Calculated properties

formula & system & functional & remark & C_Q(¹⁷O) [MHz] \\
\hline
amorphous indium zinc oxide with an atomic In:Zn ratio of 1:1 & O atom (bonded to 1 In and 3 Zn; 2.67 Å from the defect) at interstitial H (charge -1; as H on metal; nearest metals Zn at 1.7 Å, In at 1.8 Å, Zn at 2.7 Å, Zn at 2.8 Å and Zn at 2.8 Å) & LAK on r2SCAN geometries & such values missed their lab check; a learned potential made the glass; usually not the lowest form at this charge & 2.40 \\